Simulation summary

Compound; System; Theory; Result
first intermediate in the aqueous cleavage of the Si-H bond of SiH-H on an edge of a ten-atom cage cut from silicon and capped with H, as on a (100) face (a cluster model of silicon) by OH⁻ with N(CH3)4⁺; "3 further explicit waters, etchant at 1 mol/L, its parts already together, associative path; at this point: adduct"; ωB97M-V/SMD//B3LYP-D4; "Si-H Wiberg bond order (bond to the leaving group) 0.91; intrinsic atomic orbital charge on the central Si 0.70 e; intrinsic atomic orbital charge on the leaving H -0.15 e; Si-O Wiberg bond order (new bond) 0.52"
intermediate in the aqueous oxidation of the Si-H bond of SiH2(GeH3)-H (a cluster model of SiGe) by ClO⁻; "3 further explicit waters, etchant at 1 mol/L, multistep oxidation; at this point: adduct"; ωB97M-V/SMD//B3LYP-D4; "Si-H Wiberg bond order (bond to the leaving group) 0.84; intrinsic atomic orbital charge on the central Si 0.50 e; intrinsic atomic orbital charge on the leaving H -0.24 e; Si-O Wiberg bond order (new bond) 0.21"
intermediate in the aqueous oxidation of the Si-H bond of SiH2(OH)-H by HO2⁻; "3 further explicit waters, etchant at 1 mol/L, multistep oxidation; at this point: adduct"; ωB97M-V/SMD//B3LYP-D4; "Si-H Wiberg bond order (bond to the leaving group) 0.86; intrinsic atomic orbital charge on the central Si 1.01 e; intrinsic atomic orbital charge on the leaving H -0.22 e"